Formula & System & Functional & Remark & XPS chemical shift of Zr 3d5/2 from the substrate component [eV] & Initial-state term of ΔE$_B$(Zr 3d5/2) relative to the substrate line [eV] & Screening component of the substrate-referenced zirconium 3d5/2 binding-energy shift [eV] \\
\hline
bare monoclinic-phase ZrO$_2$ ($\bar{1}$11) substrate & surface Zr atom (bonded to 7 O, and to O of the adsorbate; 1.5 Å below the adsorbate-free surface's top heavy atom) beside reacted H2O2 (split into HO2 (on Zr) and H (on O)), coverage 0.75 × 10¹⁴ cm⁻² & r²SCAN ΔSCF on r²SCAN+rVV10 geometries & its lab check passed, but had no case like this; other products may be lower; less sure for a transition metal in a compound & 0.13 & 0.07 & 0.06 \\